DFT results

crystal  method  N-H distance in the transition state (breaking bond) [Å]  magnitude of the transition state's imaginary frequency (rigid slab) [cm-1]  net Bader charge on the adsorbate in the transition state [e]  zero-point correction to the forward barrier [eV]
bond scission of adsorbed NH₂NH that gives NHNH* and H* on rhodium (100)  rev-vdW-DF2  1.39  1109  -0.31  -0.18